B2 YIr (Pm-3m)
functional: r2SCANh
remark: in its own antiferromagnetic order
magnetic moment: 0.00 μB/atom

rock-salt VN (Fm-3m)
functional: MS2
remark: in its own antiferromagnetic order
magnetic moment: 0.00 μB/atom

almandine (Fe3Al2Si3O12)
functional: B3LYP
magnetic moment: 0.20 μB/atom

MoF5 (C2/m)
functional: optB86b-vdW
magnetic moment: 0.00 μB/atom